{"formula": "Si–Si bond scission in SiF3-SiH3 (Si cluster model) by aqueous F⁻ in the presence of NH4⁺", "case": "3 further explicit waters, etchant at 1 mol/L, its parts already together, associative path", "xc": "r²SCAN-D4/SMD//B3LYP-D4", "remark": "this method missed its lab check; no saddle was found, so a constrained structure stands in for it", "G_rel of the 1st TS (forming Si–F bond, 25 °C, zero at separated reactants) [kJ mol⁻¹]": 26.5}
{"formula": "Ta2C", "sg": "#164", "case": "vanadium diffusing by the vacancy mechanism, on Ta's site, paired with a vacancy of Ta, rich limits set by the pure elements or spontaneous vacancies, ignoring other compounds", "xc": "PBEsol on r²SCAN geometries", "remark": "the same calculation in r2SCAN missed its lab check; diffusion in real samples may be far faster", "E_a for diffusion, equilibrium c_v, Ta-rich [eV]": 8.84, "E_a for diffusion, equilibrium c_v, C-rich [eV]": 7.84}
{"formula": "extra O atom at an interstitial site near the amorphous HfO2/amorphous In2O3 interface", "case": "2.3 Å into the amorphous In2O3 from interface 2, bonded to 1 In + 1 O at charge +2, bonded to 3 In at charge -2", "xc": "HSE06", "remark": "one site in one model; this method missed its lab check", "isotropic hyperfine coupling constant A_iso of the 17O nucleus with the most spin density, charge state +1 [MHz]": -46.3}
{"formula": "unpassivated W(110) surface", "case": "reaction Cu(acac)2 → Cu(acac)* + acac* (dissociative adsorption), 1.13 nm² cell", "xc": "r²SCAN+rVV10", "remark": "crowded by its periodic images; the saddle covers only a later part of the step", "Bader charge on the reacting W atom in the transition state [e]": 0.29, "Bader charge on the reacting Cu atom in the transition state [e]": 0.18}
{"formula": "amorphous SiO2 terminated with free OH groups at 1.4 per nm²", "case": "etch step (*O)SiF3 + HF(g) → *OH + SiF4(g) (HF breaking the last Si-O back bond, with a neighbouring group of the surface as the proton's relay; once the site has reacted with 2 HF), at the Si that starts bonded to F at 1.56, F at 1.57, F at 1.58 and O at 1.59 Å, whose 1.59 Å bond breaks, 1.45 nm² cell", "xc": "HSE06-D3(BJ)//r²SCAN+rVV10 with a CCSD(T) cluster correction", "remark": "r2SCAN+rVV10 missed its lab check on barriers; a higher saddle may lie on the way; one patch of a glass that a learned potential made; one site of one small amorphous model; the saddle covers only a later part of the step; the saddle covers only part of the step; the surface is metastable, as it has a lower form", "reverse activation energy relative to the adsorbed products [eV]": 2.03}
{"formula": "gas-phase dissociative ionization e⁻ + CoCp(PMe3) → CoCp⁺ + PMe3 + 2 e⁻", "xc": "r²SCAN-D4//ωB97X-D3(BJ)", "remark": "not checked against measurements", "0 K thermochemical threshold energy [eV]": 9.03}
{"formula": "an interstitial O2 molecule in amorphous Ga-Zn oxide (Ga:Zn = 2:1)", "case": "at a site beside a void where it rests at charge 0 as a triplet O2 molecule, with O bonded to no metal, and O bonded to no metal, Fermi level at the conduction band minimum, against O2 gas", "xc": "DD-PBE0", "remark": "a learned potential made the glass; not checked against measurements, and a related check on crystals missed; without dispersion; one site in one model", "formation energy in charge state 0 [eV]": 0.40, "formation energy in charge state -1 [eV]": -0.46, "formation energy in charge state -2 [eV]": -2.02}
{"formula": "AlN", "case": "defect pair of a vacant N site and a Ga atom occupying an Al lattice site, net spin 0 μB at charge -1 and 1 μB at charge -2, in a metastable form at charge -1", "xc": "HISS", "remark": "a lower electronic state was found; such values missed their lab check", "E_abs for electron photoemission to the conduction band from q = -2 (vertical) [eV]": 1.76, "E_em for hole capture at q = -2 (vertical, if radiative) [eV]": 4.85}
{"formula": "wurtzite ZnO", "sg": "P63mc", "case": "Pb on Zn's site, net spin 1 μB at charge +1 and 0 μB at charge 0", "xc": "r²SCAN + one-dimensional multiphonon theory with HSE06 coupling", "remark": "near or past the s-wave limit, so it only shows fast capture; such values missed their lab check badly, and real capture can be far faster", "σ_n(T = 300 K) for direct multiphonon capture of an electron at a defect of charge +1 [cm²]": 1.7e-12}
{"formula": "CH3CH2OH on acac-precovered Ru(0001) (2.5 acac/nm²)", "case": "1.59 nm² cell, acac: acetylacetonate", "xc": "optB88-vdW//rev-vdW-DF2", "remark": "the same calculation in rev-vdW-DF2 missed its lab check on clean surfaces; the clean surface's cell may differ in width", "adsorption energy relative to that on the clean surface (positive = destabilized) [eV]": -0.16}
{"formula": "diffusion of the pair of substitutional S and a vacancy on Al sites along the Σ3 (111)[1-10] symmetric tilt grain boundary in CsCl-type RhAl", "xc": "RPBE", "remark": "not checked against measurements", "energy of the defect at the boundary minus that of the same defect in bulk RhAl [eV]": -1.72}
{"formula": "homogeneous gas-phase protolytic reaction between TiI4 and HBr producing TiBrI3 and HI", "xc": "ωB97M-V//ωB97X-D3(BJ)", "remark": "this method missed its lab check on transition metals' reaction enthalpies", "298 K reaction enthalpy [kJ mol⁻¹]": -13.0, "Gibbs free energy change for the reaction at 100 °C and 1 bar [kJ mol⁻¹]": -18.3, "Gibbs free energy change for the reaction at 200 °C and 1 bar [kJ mol⁻¹]": -19.8, "Gibbs free energy change for the reaction at 300 °C and 1 bar [kJ mol⁻¹]": -21.3, "Gibbs free energy change for the reaction at 400 °C and 1 bar [kJ mol⁻¹]": -22.9}
{"formula": "surface reaction IrCl(CO)3(ads) + O(ads) → IrCl(CO)2(ads) + CO2(ads) on Ir(111) bearing 7.8 preadsorbed O per nm²", "case": "1.03 nm² cell", "xc": "rev-vdW-DF2", "remark": "this method missed its lab check on clean surfaces' barriers; the barrier may be too high, as the path starts above the reactants' lowest state; the layer rearranges into a higher form than its reference, and a lower one may exist; the barrier may be too low, as DFT didn't follow the whole path; a lower path may have been missed; DFT didn't follow the whole path", "activation energy relative to the separately adsorbed reactants [eV]": 1.16}
{"formula": "zircon-type ZrSiO4", "case": "Y atom occupying a Zr lattice site, charge 0, spin 1/2, about C1 symmetry, nucleus: Zr with 8 O at 2.06 to 2.31 Å, 2.13 Å from the atom with the most spin", "xc": "r²SCAN on HSE06 geometries", "remark": "the defect's images may have set the spin's place", "C_Q(⁹¹Zr) [MHz]": -23.0, "spin density integrated over the atom's Voronoi cell [electrons]": -0.013}
{"formula": "reaction Al(N(CH3)2)I2* → Al(N(CH3)2)I* + I* on Al/Cu-terminated η2-CuAl(001) (axes b < c < a)", "xc": "optB88-vdW//rev-vdW-DF2", "remark": "this method puts whole depositions too far uphill", "reaction energy E_rxn, non-interacting separate adsorbates [eV]": -0.19}
{"formula": "a-In-Zn-O (cation ratio In:Zn = 1:3)", "case": "Zn atom (neighbours O at 2.00, 2.02 and 2.08 Å; H at 1.62 Å; nearest metal Zn at 2.68 Å; 1.62 Å from the defect) at an O vacancy with one H 3.0 Å away (charge -1; as H on metal; the missing O was bonded to 1 In and 3 Zn; the metals nearest to the vacant site are Zn at 1.4 Å, Zn at 1.5 Å, In at 2.1 Å, Zn at 2.5 Å and Zn at 3.2 Å)", "xc": "r²SCAN", "remark": "not checked against measurements; a learned potential made the glass; it may ionize in a larger cell; metals trap two of the electrons, and in HSE06 such forms are almost never as stable as charge +1; without the cell's charged background, about 0.2 eV higher per unit of positive charge; with the core hole its sign may differ", "initial-state Zn 1s core-level shift (CLS) from the mean Zn binding energy in the defect-free film [eV]": 0.58, "initial-state zinc 1s core-electron binding energy minus that of the same atom without the defect [eV]": 0.05}
{"formula": "TiSi2O6 in the amorphous state", "case": "one Cl2 molecule", "xc": "transition-state theory on r²SCAN on r²SCAN+rVV10 geometries", "remark": "not checked against measurements; a learned potential made the glass; may hold only below about 10^3 Pa; for the intact gas, which may also react with the glass; uncertain by an order of magnitude or more; a real film may be far more permeable; in some cells counted from a lower form of the glass, or a lower path may be missing", "common logarithm of the infinite-dilution permeability in mol m⁻¹ s⁻¹ Pa⁻¹ at T = 25 °C (median of 5 supercells)": -55.8}
{"formula": "single Co adatom on the Cu(111) surface whose outermost layer is one-quarter Ga", "xc": "transition-state theory on PBEsol with r²SCAN+rVV10's prefactor", "remark": "not checked against measurements; the added element's arrangement is assumed; only a scale, as the barrier is under 3 kT", "single-path hopping rate in the most favorable direction at 25 °C [s⁻¹]": 2.4e+11, "single-path hopping rate in the most favorable direction at 100 °C [s⁻¹]": 3.7e+11, "single-path hopping rate in the most favorable direction at 250 °C [s⁻¹]": 6.1e+11, "single-path hopping rate in the most favorable direction at 400 °C [s⁻¹]": 7.9e+11}
{"formula": "amorphous In-Ga-Zn oxide (In:Ga:Zn = 1:3:2)", "case": "Zn atom (bonded to 3 O and 1 H; to 4 O without the defect; 1.80 Å from the defect) at an O vacancy holding two H (charge +2; as one H on metal and a hydroxyl; the missing O was bonded to 1 Ga and 3 Zn; nearest metals Zn at 1.8 Å, Zn at 1.9 Å, Ga at 2.2 Å, Zn at 2.9 Å and Ga at 3.3 Å)", "xc": "HSE06 on r²SCAN geometries", "remark": "such values missed their lab check; a learned potential made the glass", "⁶⁷Zn quadrupolar coupling constant C_Q [MHz]": 13.0}
{"formula": "uncovered GaSb (110) crystal face", "case": "etch step *Ga + *SbH2 + HBr(g) → *Ga-Br + SbH3(g) (HBr turning SbH2 into SbH3; once the site has reacted with 2 HBr), 1.58 nm² cell", "xc": "r²SCAN+rVV10", "remark": "the saddle covers only a later part of the step; charges from the smooth valence density", "Bader charge on the reacting Sb in the TS [e]": 0.48, "Bader charge on the reacting Br in the TS [e]": -0.33, "Bader charge on the reacting H in the TS [e]": 0.09}
{"formula": "rutile TiO2", "sg": "P42/mnm", "case": "Co on Ti's site, net spin 2 μB at charge +1 and 1 μB at charge 0", "xc": "r²SCAN", "remark": "one charge is never the lowest (negative U); the same atoms are lower as another defect; one charge would lose its carrier to a band; depends on the cell's size; such barriers missed their lab check, and real ones can be far lower", "ΔE_b for electron capture, q = +1 (classical, from potential energy curves along the configuration coordinate) [eV]": 1.20}
{"formula": "a-In-Ga-O (cation ratio In:Ga = 1:1)", "case": "O atom (of those within 4 Å) whose 1s level changes most at an O vacancy holding one H (charge +1)", "xc": "r²SCAN ΔSCF", "remark": "not checked against measurements; a learned potential made the glass; without the cell's charged background, about 0.2 eV higher per unit of positive charge; some sites aren't minima in HSE06; some sites include a lasting rearrangement of the glass", "average O 1s BE shift for the 3 sites with 3 In and 1 Ga nearest neighbors (vs. the O mean in the defect-free film) [eV]": 0.44, "O 1s XPS binding-energy shift from the element's average in the defect-free film (mean over the 4 sites 4-fold coordinated by In) [eV]": 0.02, "average O 1s BE shift for the 3 sites with 1 In and 2 Ga nearest neighbors (vs. the O mean in the defect-free film) [eV]": 0.05}
{"formula": "antiferroelectric orthorhombic (Pbca) HfO2 doped with carbon at 1.56% of the anion sites and compensated by vacancies at 1.56% of the oxygen sites", "case": "stress-free, Hf32CO62 cell", "xc": "r²SCAN", "remark": "not checked against measurements", "energy difference from the polar Pca2_1 phase, E − E(Pca2_1) [meV per formula unit]": -12.5}
{"formula": "isolated Co(ads) on biaxially strained Ag(111) (ε = −3%, compressive)", "xc": "r²SCAN+rVV10", "remark": "not checked against measurements", "adatom migration barrier for hopping in the most favorable direction [eV]": 0.039}